Computed values

monoclinic HfO2 in P21/c, Sn on Hf's site next to Sn on Hf's site, in its lowest form at each charge
functional: HSEsol
remark: its two charges lie on unlike sites or axes; not checked against measurements
transition level ε(-2/0) measured from the VBM: 4.60 eV
pressure coefficient of the (0/-2) transition level relative to the valence band maximum: 59 meV/GPa
rate of change with pressure of EC − ET for the (0/-2) level: -48 meV/GPa

amorphous As₂Se₃ with one added Co atom, averaged over cells with only the lowest-energy site of each counted
functional: PBEsol on r2SCAN geometries
remark: not checked against measurements; a learned potential made the glass; the guest binds to a flaw of the glass in some cells; this method may prefer other sites
transition level ε(0/+1) measured from the VBM: 0.53 eV
acceptor ionization energy (-1/0): 0.69 eV

InAl₃As₄ in P4̄3m, rhodium replacing indium (Rh_In), chemically ordered alloy
functional: HSE06 hybrid DFT
remark: less sure for a partly filled d or f shell; a charge may not be stable
transition level ε(+1/+2) measured from the VBM: 0.06 eV
transition level ε(+1/+2) measured down from the CBM: 2.09 eV
transition level ε(-2/-1) measured from the VBM: 2.04 eV
transition level ε(-2/-1) measured down from the CBM: 0.12 eV

Al₈SbAs₇ in F4̄3m, titanium interstitial (Tiᵢ), chemically ordered alloy
functional: DD-RSH-CAM
remark: a lower state may be missing; less sure for a partly filled d or f shell; this method missed its lab check
transition level ε(+1/+2) measured from the VBM: 0.78 eV
transition level ε(+1/+2) measured down from the CBM: 1.00 eV

HfZrO₄ in Pc, carbon replacing oxygen (C_O), O site, CN = 2 Hf + 2 Zr, ⟨d⟩ = 2.19 Å, M = 1 μB (q = +5) and 0 μB (q = +4)
functional: DD-r2SCAN
remark: it has rearranged away from the named sites; one charge is never the lowest (negative U); an unsure charge correction; a lower structure may be missing
transition level ε(+4/+5) measured from the VBM: 2.16 eV
transition level ε(+4/+5) measured down from the CBM: 4.17 eV

LiNbO3-type LiTaO₃, cobalt interstitial (Coᵢ)
functional: G₀W₀@r2SCAN + r2SCAN relaxation energies
remark: a lower state may be missing; less sure for a partly filled d or f shell; the host's gap is unsure; not converged with the cell's size; not checked against measurements
transition level ε(+3/+4) measured from the VBM: 1.23 eV

wurtzite GaN in P63mc, As on N's site next to Be on Ga's site, in its lowest form at each charge
functional: DD-r2SCAN
remark: not checked against measurements
transition level ε(0/+1) measured from the VBM: 0.83 eV
pressure coefficient of the (+1/0) transition level relative to the valence band maximum: -1 meV/GPa
rate of change with pressure of EC − ET for the (+1/0) level: 39 meV/GPa

beta-Si₃N₄, complex of germanium replacing silicon and phosphorus replacing silicon (Ge_Si–P_Si), μ_tot(q = 0) = 1 μB, μ_tot(q = -1) = 0 μB, q = 0 in a metastable atomic configuration
functional: HISS
remark: one charge is never the lowest (negative U); it has rearranged away from the named sites; this method missed its lab check
acceptor ionization energy (-1/0): 3.43 eV
transition level ε(-1/0) measured down from the CBM: 3.20 eV